VWN2 in P3m1, neutral W vacancy (site 3 of 3), 48-atom cell / r²SCAN+D3(BJ) / density of states N(E) averaged over approximately EF ± 0.4 eV 0.345 states/eV per atom
V6WGe in #38, neutral missing vanadium atom (site 1 of 4), supercell of 32 atoms / HISS / density of states N(E) averaged over approximately EF ± 0.4 eV 0.545 states/eV per atom
CaAg2In5 in #71, Li substituting for Ag, 1 out of 6 / PET-MAD-S 1.6 (machine-learned potential) / substitution energy E_sub -0.2 eV
BeCdSe2 in #33 / DFT (PBEsol) / transverse elastic wave velocity in the polycrystal 2.301 km s⁻¹ / ΘD (elastic) 274.6 K
ZrRhCuSi2 in #119 / HSE06 hybrid DFT / density of states N(E) averaged over approximately EF ± 0.2 eV 0.347 states/eV per atom
HfNi5RuZn in #38 / r2SCAN meta-GGA / formation energy per atom -0.2 eV per atom
Au6Cu3Ga2(100) surface in #2, 4.6 Å thick layer / DFT (PBEsol) (remark: doubtful) / density of states N(E) averaged over approximately EF ± 0.2 eV 0.326 states/eV per atom
YRh3B2 in #191, Al substituting for B, 1 out of 12 / HSE06 hybrid DFT (remark: doubtful: this method may have relaxed the cell to another structure than the given one) / density of states N(E) averaged over approximately EF ± 0.4 eV 0.246 states/eV per atom
LaY5Bi6 in #12, Ge substituting for Bi (site 2 of 2), 1 out of 18 / r²SCAN+D3(BJ)-ATM / substitution energy E_sub 0.8 eV
SrPdSi(001) surface in #198, 6.5 Å thick layer / HSE06 hybrid DFT (remark: doubtful: it includes the strain energy of another functional's geometry) / surface energy σ 1.0 J/m2
Cd4Zn3S4Se3 in #160, neutral missing Cd atom (site 1 of 4), supercell of 42 atoms / HSE06 hybrid DFT (remark: doubtful: the moment doesn't fit the electron count, so bands are partly filled on this k-mesh) / calculated largest energy gap near the Fermi level 1.491 eV / calculated occupied-unoccupied gap 0.000 eV / total magnetization of the cell 1 μB / max. atomic spin moment ms 0.536 μB
NaPdPS4 in #69, neutral missing S atom, supercell of 28 atoms / HSE06 hybrid DFT / calculated largest energy gap near the Fermi level 2.127 eV / calculated occupied-unoccupied gap 2.127 eV
BiSbSe3 in #31, 2D sheet, 1-layer slab / rVV10 (remark: doubtful) / hole eff. mass (directional harmonic avg.) 0.603 mₑ
MgZn2O3, (10-10) film, about 10 Å thick ({211} on the underlying cubic axes), with Sn for the outermost Zn / r2SCAN meta-GGA / valence band maximum below the vacuum level 5.5 eV
CaMgCu(100) surface in #57, 11.4 Å thick layer / r2SCAN meta-GGA (remark: doubtful) / density of states N(E) averaged over approximately EF ± 0.2 eV 0.518 states/eV per atom
orthorhombic barium orthosilicate, Bi substituting for Si, 1 out of 4 / SevenNet-l3i5 (machine-learned potential) / substitution energy E_sub 7.9 eV